DFT results

phenakite-type lithium orthomolybdate, (3-1-21) surface by DFT-r2SCAN -> surface energy γ 0.49 J/m^2
hexagonal La3AlN (P63/mmc, No. 194), (21-30) surface by DFT-r2SCAN -> surface energy γ 0.98 J/m^2
tetragonal La15AgCu16O48 (I4/mmm, No. 139) by r2SCAN+U -> elastic shear modulus 73 GPa, elastic modulus 191 GPa
monoclinic Sr6Pb12(OH)4S15Br2 (C2/m, No. 12) by vdW-DF3-opt2 -> V/N 24.2 A^3/atom
monoclinic Ba19Se21 (C2/m, No. 12) by r2SCAN+rVV10 -> formation enthalpy -2.26 eV atom⁻¹
orthorhombic AgBiO3 (silver bismuthate) (Pnn2, No. 34) by DFT-r2SCAN -> total magnetic moment per atom 0.00 μB/atom
tetragonal TlGaSe2 (thallium gallium selenide) (I4/mcm, No. 140) by DFT-r2SCAN -> ρ_calc 6.77 g/cm3, cohesive energy per atom 2.63 eV atom⁻¹, total DOS at the Fermi energy 0.035 per eV per atom [lab value: density = 6.72 g/cm³ (TlSe type, high-pressure form II, directly measured density)]
orthorhombic YCdTiO4F (Pnma, No. 62) by DFT-r2SCAN -> elastic shear modulus 45 GPa, elastic modulus 120 GPa
tetragonal TiZnGa2 (P4/mmm, No. 123), H in an interstitial position (H_{i}) by DFT-r2SCAN -> single-atom hydrogen binding energy in the host -0.69 eV, effective volume of one added hydrogen atom 2.6 Å^3, change in total magnetization of the cell upon insertion of one H atom 0.00 μ_B
2H-carborundum (P63mc, No. 186) by HSE06+D3 -> theoretical minimum direct band gap 5.11 eV, ρ_calc 3.31 g/cm3 [lab value: density = 3.2 g/cm³ (2H wurtzite, single crystal, X-ray density, X-ray diffraction); SiC (cubic, F-43m): smallest direct gap = 6.0 eV (300 K)]
orthorhombic Y2ThSiON4 (Cmc21, No. 36) by r2SCAN+U ΔSCF, scaled to measurement -> estimated energy of the first Ce³⁺ 4f–5d absorption band 1.71 eV
Ti6Ni17Ge4Si3 (I4mm) by DFT-r2SCAN -> bulk modulus B 205 GPa